r2SCAN molecular dynamics gives a recoiling Si atom in Si3N4 (β-Si3N4 structure, bonded to 4 N, 182-atom cell at 0 K, kicked along [0.18 -0.36 0.18 -1], 49° from pointing at a bonded neighbour, on a line that passes 0.8 Å from the Si atom 4.1 Å ahead) a highest kinetic energy reached by any atom except the primary knock-on atom after a recoil of 11.9 eV of 1.2 eV, a highest kinetic energy reached by any atom except the primary knock-on atom after a recoil of 14.3 eV of 2.3 eV, a highest kinetic energy reached by any atom except the primary knock-on atom after a recoil of 17.2 eV of 1.9 eV, a highest kinetic energy reached by any atom except the primary knock-on atom after a recoil of 20.6 eV of 1.7 eV, a highest kinetic energy reached by any atom except the primary knock-on atom after a recoil of 24.8 eV of 1.7 eV and a highest kinetic energy reached by any atom except the primary knock-on atom after a recoil of 29.7 eV of 1.9 eV.
r2SCAN molecular dynamics gives the Al primary knock-on atom (PKA) in aluminum nitride (AlN) [P6₃mc, #186] (wurtzite structure, bonded to 4 N, 192-atom cell at 0 K, kicked along [-0.7 1 -0.3 0.12], 50° from pointing at a bonded neighbour, on a line that passes 0.8 Å from the Al atom 3.0 Å ahead) a highest kinetic energy reached by any atom except the primary knock-on atom after a recoil of 35.7 eV of 5.5 eV, a highest kinetic energy reached by any atom except the primary knock-on atom after a recoil of 39.1 eV of 6.2 eV and a highest kinetic energy reached by any atom except the primary knock-on atom after a recoil of 42.8 eV of 6.9 eV.